We ran r2SCAN+rVV10 on the reaction Si-H* + MoCl5 → Si-Cl* + MoHCl4 on Si(100)-(2×1):OH,H (one pair per dimer, OH confined to one side of the dimer row) (1.18 nm² cell) and found that its dTS(Si–Cl) of the bond formed in the reaction is 2.36 angstrom, its dTS(Mo–H) of the bond formed in the reaction is 1.85 angstrom, its Si–H separation at the saddle point for the bond that breaks is 1.64 angstrom and its lower bound on the magnitude of the imaginary vibrational frequency at the transition state is 45 cm-1.